According to HSE06 on r2SCAN geometries, an O atom (neighbours Zn at 2.01 Å (which has 4 O), Zn at 2.03 Å (4 O), Zn at 2.09 Å (4 O), In at 2.24 Å (5 O); 2.35 Å from the defect) at interstitial H (charge 0; as H on metal; nearest metals Zn at 1.8 Å, Zn at 1.8 Å, Zn at 2.9 Å, Zn at 3.1 Å and In at 3.6 Å) in a-In-Zn-O (cation ratio In:Zn = 1:1) (remark: a learned potential made the glass; this form is never the stable one in HSE06) has an integrated s spin density within the atom's PAW sphere of 0.008 electrons and an α minus β p-electron population in the atom's PAW sphere of 0.204 electrons. According to scalar-relativistic LDA, the isolated neutral Zr–Ag diatomic system (zero of energy at infinitely separated atoms, lowest electronic state obtained) (remark: not checked against measurements) has an interaction energy ΔE_int at 0.3 Å of 11047.7 eV, an interaction energy ΔE_int at 0.35 Å of 7568.0 eV, an interaction energy ΔE_int at 0.4 Å of 5279.0 eV, an interaction energy ΔE_int at 0.45 Å of 3722.0 eV, an interaction energy ΔE_int at 0.5 Å of 2711.7 eV and an interaction energy ΔE_int at 0.6 Å of 1548.7 eV. At the ωB97X-D3(BJ) level, the gas-phase reaction Si(OCH3)3(CH2CH2CH3) + Si(OH)(NH2)3 → Si(NH2)3(OSi(OCH3)2(CH2CH2CH3)) + CH3OH (second reactant: a molecular model of a silanol on nitride; surface modeled: silicon nitride) shows a ΔS_rxn at 298 K and 1 bar of -28.0 J/(mol K) and a zero-point energy correction to the reaction enthalpy of 0.6 kJ mol⁻¹. At the r2SCAN+rVV10 level, rs-ZnO with 25 cation% Cd (fully relaxed Zn36Cd12O48 supercell, one special quasi-random structure) shows a V/N_cation of 20.95 Å^3.